DFT results

Within r2SCAN+rVV10, trigonal Cs₂LiRuI₆ (P3̄m1, No. 164) is found to have a m_e* of 7.50 m_e.
monoclinic KTl₂Cl₄ (C2/m, No. 12) was studied in r2SCAN+rVV10, where its m_e* equals 3.30 m_e.
Within r2SCAN+rVV10, triclinic C₉H₁₆B₉CoP₂ (P1̄, No. 2) is found to have a m_e* of 4.90 m_e.
monoclinic Er₂Si₂O₇ (C2/m, No. 12) was studied in DFT (r2SCAN), where its m_e* equals 0.51 m_e.
Within r2SCAN+U+rVV10, orthorhombic Cs₂VI₂Cl₄ (Immm, No. 71) is found to have a m_e* of 2.80 m_e.
monoclinic NaBiSnS₃ (P2₁/m, No. 11) was studied in r2SCAN+rVV10, where its m_e* equals 0.40 m_e.
Within r2SCAN+rVV10, monoclinic YAgMgTe₃ (P2₁/m, No. 11) is found to have a m_e* of 0.33 m_e.
Within DFT (r2SCAN), rhombohedral K₂Sn(OH)₆ (R3̄, No. 148) is found to have a m_e* of 0.44 m_e.